Calculated properties

At the r2SCAN with half a core hole level, an O atom (of a hydroxyl; neighbours Zn at 1.90 Å (which has 4 O), Zn at 1.95 Å (4 O), Ga at 2.26 Å (5 O); H at 1.005 Å; 1.01 Å from the defect) at interstitial H (charge +1; as a hydroxyl; nearest metals Ga at 2.3 Å, Zn at 2.4 Å, Zn at 2.4 Å, Ga at 2.7 Å and Ga at 3.0 Å) in In-Ga-Zn oxide (amorphous, 1:4:1 metal atomic ratio) (broadening width 1 eV, energies corrected to reproduce the experimental peak in ZnO) (remark: not checked against measurements; a learned potential made the glass) shows a peak cross-section of the O K-edge absorption (1st of 3 peaks) of 0.77 Mb, a peak cross-section of the O K-edge absorption (2nd of 3 peaks) of 1.52 Mb and a peak cross-section of the O K-edge absorption (3rd of 3 peaks) of 0.58 Mb.
At the PBE0-D3(BJ)/SMD//B3LYP-D4 level, the solution-phase oxidation by HO₂⁻ of the Si–Si linkage in Si(SiH₃)(OH)₂–SiH₃ (a cluster mimicking silicon, with water as solvent) (microsolvated by 4 additional H2O, c(etchant) = 1 mol/L, oxidation in multiple steps) (remark: this method missed its lab check) shows a Gibbs energy of the reactant complex relative to the separated reactants (25 °C) of -22.2 kJ/mol, a Gibbs energy of the first transition state relative to the separated reactants (Si-O forms, 25 °C) of 19.7 kJ/mol, a Gibbs energy of the intermediate relative to the separated reactants (adduct, 25 °C) of 3.4 kJ/mol, a Gibbs energy of the second transition state relative to the separated reactants (Si-O forms, Si-Si breaks, O-O breaks and H transfer, 25 °C) of 7.0 kJ/mol and a Gibbs energy of the product complex relative to the separated reactants (25 °C) of -540.6 kJ/mol.
According to rev-vdW-DF2, the reaction Al(CH3)2Cl* → Al(CH3)2* + Cl* on Al-terminated γ-TiAl(110) precovered with 6.6 I per nm² (slab cell with a surface area of 1.37 nm²) (remark: this method missed its lab check on clean surfaces' barriers; the surface itself rearranges; the layer rearranges into a higher form than its reference, and a lower one may exist; may include a further rebuilding of the surface; it binds differently on the clean surface) has an energy of the transition state less that on the clean surface, both relative to the gas of 0.92 eV.
According to HSE06, the (V_O + F) complex near the SiO₂/4H-SiC interface, polar faces (a-SiO₂, 2.6 Å from interface 1 with the Si-terminated (0001) face of 4H-SiC) (remark: one site in one model; the passivant doesn't stay bonded at the defect) has a net spin moment (charge state 0) of 1 μB, a length of the F atom's shortest bond, to Si (charge state 0) of 1.609 Å, an intrinsic atomic orbital (IAO) charge of the F atom (charge state 0) of -0.53 e and a largest Hirshfeld spin of one atom, on C (charge state 0) of 0.65 μB.